First-principles data

Formula	System	Method	Remark	Result
the reaction CH3OH* + I* → CH3O* + HI* on Mo(110) precovered with 5.3 I per nm²	1.12 nm² cell	optB88-vdW//rev-vdW-DF2	not checked against measurements; the layer rearranges into a higher form than its reference, and a lower one may exist	reaction energy (each species adsorbed separately) 0.61 eV
CH3CH2OH(ads) → CH2CH2OH(ads) + H(ads) on Ru(0001) at a CH2CHCHCH2 precoverage of 2.0 nm⁻²	simulation cell of 1.02 nm² in the surface plane	RPBE//rev-vdW-DF2	not checked against measurements	reaction energy (each species adsorbed separately) 0.31 eV
the reaction SiH2Cl2* → SiHCl2* + H* on Ni/Si-terminated NiSi(111) precovered with 8.6 CO per nm²	1.16 nm² cell	optB88-vdW//rev-vdW-DF2	not checked against measurements; the surface itself rearranges; the layer rearranges into a higher form than its reference, and a lower one may exist	reaction energy (each species adsorbed separately) -0.08 eV
anatase TiO2(001) with a terminal hydroxyl coverage of 4.7 OH/nm²	reaction O-Ti(NMe2)3* + OH → O-Ti(NMe2)2(OH)* + NMe2 (ligand's substitution by a radical; following O-H* + Ti(NMe2)4 → O-Ti(NMe2)3* + HNMe2; the grafted Ti is bonded to one O of the surface), 1.28 nm² slab cell	RPBE//r2SCAN+rVV10	not checked against measurements; the starting surface has a lower form	reaction energy (from the separated reactants to the separated products) -2.00 eV